AuMn₃W₂ in P6₃/mmc
functional: AM05
net spin moment: 0.23 μ_B/atom

MnRhO4 in P21
functional: LDA
net spin moment: 0.37 μ_B/atom

GdCo2Ge2 in I4/mmm
functional: rev-vdW-DF2+U+SOC
remark: not the ground state
net spin moment: 1.43 μ_B/atom

D03 GaMn₃, (111)-plane biaxial strain: +1%
functional: r2SCAN-L
net spin moment: 0.00 μ_B/atom
experimental value: GaMn3 (cubic D0_3, Fm-3m): saturation moment per atom 0.133 μB (film, 300 K, on V-buffered MgO, possible atomic disorder)

NiBa₃N₂O in P4/mmm
functional: r2SCAN+SOC
net spin moment: 0.29 μ_B/atom

In₃Fe₂ in P3̄m1, under biaxial strain of +2% in the (0001) plane, other dimensions fixed
functional: AM05
net spin moment: 0.88 μ_B/atom

NbTiVS₆ in Cm
functional: LDA
remark: doubtful: the smearing may have much effect on the result
net spin moment: 0.06 μ_B/atom

Co2Pt2Ni3 in C2/m
functional: HSE06
remark: doubtful: it relaxed to a cell whose proportions differ from the given one's by over 8%
net spin moment: 1.07 μ_B/atom

Cs2FeF6 in P-3m1, spins alternating (10-11) planes
functional: LDA
net spin moment: 0.00 μ_B/atom

FeCo3Ag in Cmcm
functional: HSE06
net spin moment: 1.79 μ_B/atom

FeNi2Au in R-3m
functional: optPBE-vdW
net spin moment: 1.00 μ_B/atom

Cr₂Nb₂RuN₅ in Imm2
functional: r2SCAN
net spin moment: 0.48 μ_B/atom

CoIr₂Mo in Ama2
functional: r2SCAN
net spin moment: 0.34 μ_B/atom

NiPt₃ in P6₃/mmc, at 8 GPa
functional: TASK
net spin moment: 0.40 μ_B/atom

Ni₂CoFe₄ in Fmm2
functional: HSE06
net spin moment: 2.13 μ_B/atom

ZnPd₄Co in P4/mmm, at 12 GPa
functional: v2-sregTM
net spin moment: 0.43 μ_B/atom

Hf3Co4Al in R-3m
functional: PBEsol
net spin moment: 0.34 μ_B/atom

Co4LiIn3 in P4/mmm
functional: LDA
net spin moment: 0.17 μ_B/atom

Ag₈V in I4/mmm, ferromagnetically ordered
functional: PBEsol
net spin moment: 0.37 μ_B/atom

VScB₂O₆ in R3̄
functional: AK13
net spin moment: 0.20 μ_B/atom

VSb₃S₈ in R3̄m
functional: r2SCAN+D3(BJ)
net spin moment: 0.16 μ_B/atom

NiFe₃Co₄ in P4̄m2
functional: MS-PBEl
net spin moment: 1.94 μ_B/atom

AgCo4Ni3 in P3m1
functional: HSE06
remark: doubtful: the run may have ended in a false, metastable or unconverged electronic or spin state
net spin moment: 1.32 μ_B/atom

PuIn2 in Fd-3m
functional: mBEEF
net spin moment: 2.09 μ_B/atom

MnCdSi in P4/nmm
functional: PBEsol
remark: not the ground state
net spin moment: 0.55 μ_B/atom

Fe2Ga2S5 in P-3m1
functional: HSE06
remark: not the ground state
net spin moment: 0.89 μ_B/atom

Ni₄Fe₃W in I4/mmm
functional: PBEsol
net spin moment: 0.88 μ_B/atom

TaCo2Ni in I-4m2, +3% shear strain between [100] and [001]
functional: SOGGA
net spin moment: 0.40 μ_B/atom

MoPO₅ in C2/c, at 8 GPa
functional: PBEsol
net spin moment: 0.13 μ_B/atom

Ti₂VSi₂C₅ in P3m1
functional: r2SCAN
net spin moment: 0.09 μ_B/atom

Mn₇CaO₁₂ in Im3̄
functional: HSE06
remark: not the ground state
net spin moment: 1.35 μ_B/atom

In₁₂Mn in Im3̄, at 3 GPa
functional: MS-PBEl
net spin moment: 0.28 μ_B/atom